DFT results

MgZrIn₂ (I4/mmm); the RPA on formation and cohesion (on PBEsol's orbitals) (remark: from hcp Zr and fcc In); ΔE_f^RPA -0.25 eV/atom
Li₂NiN (P6/mmm); the RPA on formation and cohesion (on PBE's orbitals); ΔE_f^RPA -0.30 eV/atom; RPA cohesive energy 3.23 eV/atom
LaRu₂Si₂ (I4/mmm); the RPA on formation and cohesion (on PBEsol's orbitals); ΔE_f^RPA -0.83 eV/atom
Sc₂Pt₂In (P4/mbm); the RPA on formation and cohesion (on PBEsol's orbitals) (remark: from fcc In); ΔE_f^RPA -1.08 eV/atom
CaF2-type nickel disilicide; the RPA on formation and cohesion (on PBE's orbitals); ΔE_f^RPA -0.24 eV/atom; RPA cohesive energy 4.49 eV/atom; vs measured: formation enthalpy -87 kJ/mol, or -0.3 eV/atom
half-Heusler ScPtSb (F-43m); the RPA on formation and cohesion (on PBEsol's orbitals); ΔE_f^RPA -1.25 eV/atom
NiAs-type molybdenum mononitride; the RPA on formation and cohesion (on PBE's orbitals); ΔE_f^RPA -0.38 eV/atom; RPA cohesive energy 5.99 eV/atom; vs measured: MoN (phase not stated): formation enthalpy -17 kcal/mol
MoPt₂ (Immm); the RPA on formation and cohesion (on PBEsol's orbitals); ΔE_f^RPA -0.41 eV/atom
LaPtSn (P-62m); the RPA on formation and cohesion (on PBEsol's orbitals) (remark: from white Sn); ΔE_f^RPA -1.13 eV/atom
LiSrAs (Pnma); the RPA on formation and cohesion (on PBEsol's orbitals); ΔE_f^RPA -1.16 eV/atom; RPA cohesive energy 3.09 eV/atom
Cs₂TlBiBr₆ (C2/m); the RPA on formation and cohesion (on PBEsol's orbitals); ΔE_f^RPA -1.36 eV/atom; RPA cohesive energy 2.56 eV/atom
LiAlO2 (Pna21); the RPA on formation and cohesion (on PBEsol's orbitals); ΔE_f^RPA -2.98 eV/atom; RPA cohesive energy 5.35 eV/atom; vs measured: LiAlO2 (phase not stated): formation enthalpy -1189.6 kJ/mol, or -3.0823 eV/atom (298 K)
TiTcSi (P6̄2m); the RPA on formation and cohesion (on PBEsol's orbitals) (remark: from hcp Ti); ΔE_f^RPA -0.82 eV/atom
CaCuH₃ (Pm3̄m); the RPA on formation and cohesion (on PBE's orbitals); ΔE_f^RPA -0.26 eV/atom; RPA cohesive energy 2.61 eV/atom
LaYGe3 (Cmme); the RPA on formation and cohesion (on PBEsol's orbitals); ΔE_f^RPA -0.79 eV/atom
YPtAl₂ (Cmcm); the RPA on formation and cohesion (on PBEsol's orbitals); ΔE_f^RPA -1.05 eV/atom
Mg₂Ru₅Sn₂Sb (C2/m); the RPA on formation and cohesion (on PBEsol's orbitals) (remark: from white Sn); ΔE_f^RPA -0.21 eV/atom
BaSr2As2 (P-3m1); the RPA on formation and cohesion (on PBEsol's orbitals) (remark: from grey As); ΔE_f^RPA -1.27 eV/atom
SrPtSn (Pnma); the RPA on formation and cohesion (on PBEsol's orbitals) (remark: from white Sn); ΔE_f^RPA -0.90 eV/atom
La₃Ge (Cmcm); the RPA on formation and cohesion (on PBEsol's orbitals); ΔE_f^RPA -0.48 eV/atom
trigonal platinum dibismuthide (P31m); the RPA on formation and cohesion (on PBEsol's orbitals); ΔE_f^RPA -0.24 eV/atom
Li₃Pd (Fm3̄m); the RPA on formation and cohesion (on PBEsol's orbitals); ΔE_f^RPA -0.27 eV/atom; RPA cohesive energy 2.25 eV/atom
Pt₃In₂ (R3̄m); the RPA on formation and cohesion (on PBEsol's orbitals) (remark: from fcc In); ΔE_f^RPA -0.52 eV/atom
YRh₃B₂ (P6/mmm); the RPA on formation and cohesion (on PBEsol's orbitals); ΔE_f^RPA -0.73 eV/atom; RPA cohesive energy 5.94 eV/atom
BaHg₂Sn₂ (I4/mmm); the RPA on formation and cohesion (on PBEsol's orbitals) (remark: from white Sn); ΔE_f^RPA -0.48 eV/atom
CeNH (R3̄m); the RPA on formation and cohesion (on PBE's orbitals); ΔE_f^RPA -1.06 eV/atom
MgBe₂N₂ (P3̄m1); the RPA on formation and cohesion (on PBE's orbitals); ΔE_f^RPA -1.19 eV/atom; RPA cohesive energy 4.66 eV/atom
SeO₂ (selenious anhydride) (Ama2); the RPA on formation and cohesion (on PBEsol's orbitals); ΔE_f^RPA -0.71 eV/atom; RPA cohesive energy 3.08 eV/atom; vs measured: SeO2 (P42/mbc): formation enthalpy -225.4 kJ/mol (298 K)
ZrNiB₄ (Cmmm); the RPA on formation and cohesion (on PBEsol's orbitals) (remark: from hcp Zr); ΔE_f^RPA -0.58 eV/atom
Tc₂Al (I4/mmm); the RPA on formation and cohesion (on PBEsol's orbitals); ΔE_f^RPA -0.40 eV/atom; RPA cohesive energy 6.04 eV/atom
Ba₂TiO₄ (dibarium titanate) (C2/m); the RPA on formation and cohesion (on PBEsol's orbitals) (remark: from hcp Ti); ΔE_f^RPA -3.20 eV/atom; vs measured: Ba2TiO4 (monoclinic, P21/c): formation enthalpy -2233.4 kJ/mol (298 K)
D022 titanium trialuminide; the RPA on formation and cohesion (on PBEsol's orbitals) (remark: from hcp Ti); ΔE_f^RPA -0.40 eV/atom; vs measured: formation enthalpy -34 kcal/mol